DFT results

compound & symmetry & case & method & remark & result \\
\hline
monoclinic HfO2 & P21/c & Lu on Hf's site next to Ti on Hf's site, charge +1, spin 1, about C1 symmetry, nucleus: O with 1 Ti at 1.82 Å, 1 Hf at 2.20 Å and 1 Lu at 2.26 Å, 2.59 Å from the atom with the most spin & PBEsol on HSE06 geometries & - & isotropic ¹⁷O hyperfine coupling a -3.86 MHz; axial ¹⁷O hyperfine coupling b (A∥ = a + 2b) -9.45 MHz; quadrupole coupling eQVzz/h of ¹⁷O -2.18 MHz; net spin on the atom (in its Voronoi cell) 0.127 electrons \\
beta-Ga2O3 & C2/m & Fe_Ga–N_O pair, charge +1, spin 5/2, on the Ga site with 6 O at a mean 2.00 Å and the O site with 3 Ga at a mean 1.87 Å, about Cs symmetry, nucleus: O with 3 Ga at 1.87 to 2.09 Å and 1 Fe at 2.01 Å, 2.01 Å from the atom with the most spin & DD-PBE0 on HSE06 geometries & - & isotropic ¹⁷O hyperfine coupling a -10.7 MHz; axial ¹⁷O hyperfine coupling b (A∥ = a + 2b) -3.19 MHz; quadrupole coupling eQVzz/h of ¹⁷O -2.59 MHz; net spin on the atom (in its Voronoi cell) 0.103 electrons \\
monoclinic ZrO2 & P21/c & Ge on Zr's site next to Ti on Zr's site, charge +1, spin 1/2, about C1 symmetry, nucleus: O with 1 Ti at 2.02 Å, 2 Zr at 2.23 to 2.35 Å and 1 O at 2.30 Å, with the most spin & HSE06 & a lower, rearranged state exists & isotropic ¹⁷O hyperfine coupling a -61.6 MHz; axial ¹⁷O hyperfine coupling b (A∥ = a + 2b) -111 MHz; quadrupole coupling eQVzz/h of ¹⁷O -10.9 MHz; field-gradient asymmetry η 0.22; net spin on the atom (in its Voronoi cell) 0.718 electrons; net s spin on the atom (in its PAW sphere) 0.013 electrons \\
C-type Y2O3 & - & Zr_Y–V_Y pair, charge -1, spin 1/2, on the Y site with 6 O at a mean 2.28 Å and the Y site with 6 O at a mean 2.28 Å, about C1 symmetry, nucleus: O with 4 Y at 2.26 to 2.37 Å, 2.76 Å from the atom with the most spin & HSE06 & this charge is never the stable one & isotropic ¹⁷O hyperfine coupling a -6.20 MHz; axial ¹⁷O hyperfine coupling b (A∥ = a + 2b) -7.51 MHz; quadrupole coupling eQVzz/h of ¹⁷O -0.57 MHz; field-gradient asymmetry η 0.65; net spin on the atom (in its Voronoi cell) 0.041 electrons; net s spin on the atom (in its PAW sphere) 0.001 electrons \\